Calculated properties

compound, symmetry, theory, result
LaGdAu2Ge2, P3m1, HSE06, calculated band gap 0.0 eV
Br3 F3 N3 P3, Cmc2_1, r2SCAN+rVV10, mean Bader basin volume (P) 4.9 Å³; mean Bader basin volume (N) 19.4 Å³; mean Bader basin volume (Br) 37.4 Å³; mean Bader basin volume (F) 16.6 Å³
Al1 La1 Y2, P4/mmm, r2SCAN, volume 29 Å³ per atom
Mn2PdCl8, C2/m, r2SCAN+U+rVV10, hole mass (along b) 17 m_e; hole mass (at 2° from the normal to the ab plane) 19 m_e
Ir6 Mn1 Ti5, Immm, r2SCAN, calculated band gap 0.0 eV
In2 Mg6 N1, Fm-3m, r2SCAN, plasma frequency 5.30 eV; rms Fermi velocity 7.37 ×10⁵ m/s; resistivity times mean free path 13.6 ×10⁻¹⁶ Ω m²
Tl2SrPu3O12, P-1, r2SCAN+U, "electrons per atom (filled shells, Pu 5f) 4.7; band centre from the valence band top (filled shells, Pu 5f) -2.05 eV; electrons per atom (filled shells, O 2p) 4.5; band centre from the valence band top (filled shells, O 2p) -2.45 eV"
Sc3 Se2 Te2, C2/m, r2SCAN+rVV10, colour CIELAB (L*) 62; colour CIELAB (a*) -2; colour CIELAB (b*) -4; colour CIELAB (C*) 5